- reaction of H3PO4 with Hf(OH)2F–OHf(OH)3 (model compound for HfO2) that cleaves the Hf–O linkage in aqueous solution, 3 further explicit waters, etchant at 1 mol/L, a path on which the metal first binds the new group: ωB97M-V/SMD//B3LYP-D4 (remark: this method missed its lab check; the metal has fewer neighbors than in many solids, so may react far more easily than its film; the metal may hold too few waters; ωB97M-V's barriers on metals are below measured ones; forms with a further bridge, which can be much lower, were left out) ΔG‡ component at 25 °C from the electronic energy in vacuum 139.0 kJ/mol, ΔΔG‡_solv (continuum model, 25 °C) -91.7 kJ/mol, ΔZPVE term in ΔG‡ (25 °C) -4.5 kJ/mol, thermal enthalpy contribution to the Gibbs free energy of activation at 25 °C -7.2 kJ/mol, entropy correction (-TΔS) to the Gibbs activation energy at 25 °C 15.7 kJ/mol